amorphous form of InGaZnO$_4$, O atom (bonded to 1 In and 3 Zn; 2.70 Å from the defect) at an O vacancy holding two H (charge +2; as one H on metal and a hydroxyl; the missing O was bonded to 2 In, 1 Ga and 1 Zn; nearest metals Ga at 2.0 Å, In at 2.2 Å, Zn at 2.5 Å, In at 2.5 Å and Zn at 3.2 Å) / r²SCAN (remark: such values missed their lab check; a learned potential made the glass) / NQCC C_Q for ¹⁷O: -2.37 MHz / electric-field-gradient (EFG) asymmetry η: 0.60